Simulation summary

Li2BeSnSe4 [I-4, #82]
functional: DFT (r2SCAN)
reciprocal of the direction-averaged inverse hole effective mass: 0.538 m_e

Gd4Pd3PtBi4 [P-43m]
functional: TASK
calculated band-gap energy: 0.00 eV

ZnZrN2 [I-42d]
functional: DFT-PBEsol
remark: without LO-TO splitting
top zone-centre optical mode: 718 cm^-1

CsAuZnTe2 [Cmme]
functional: rev-vdW-DF2
formation enthalpy: -0.55 eV per atom

La2LuAlS6 [R3, #146]
functional: r²SCAN+SOC
mean atomic volume: 23.2 Å^3/atom

BaPdZn2 [R-3m], +2.4% biaxial strain in the (0001) plane
functional: OFR2
mean atomic volume: 24.2 Å^3/atom

CsLiCdO2 [P3m1, #156]
functional: DFT-PBEsol
reciprocal of the direction-averaged inverse hole effective mass: 1.006 m_e
Hill shear modulus: 25.42 GPa
Young's modulus E in the Hill approximation: 66.67 GPa
single-crystal elastic constant C11: 83.97 GPa
single-crystal elastic constant C12: 32.51 GPa

LiAu2Si [Fm-3m, #225]
functional: DFT-PBEsol
calculated band-gap energy: 0.00 eV

NaK3TiS4 [P-43m, #215]
functional: DFT-PBEsol
remark: doubtful
reciprocal of the direction-averaged inverse hole effective mass: 4.846 m_e

Sr2Cr3As2O2 [I-4m2, #119], -3% biaxial strain in the (001) plane
functional: HSEsol
calculated band-gap energy: 0.00 eV

NbCuSe2 [P6_3mc, #186]
functional: HISS
mean atomic volume: 18.6 Å^3/atom

ordered In0.2Al0.8P0.8Sb0.2 [R3m, #160], -1.5% uniaxial strain along [11-20]
functional: M08-HX
calculated band-gap energy: 2.65 eV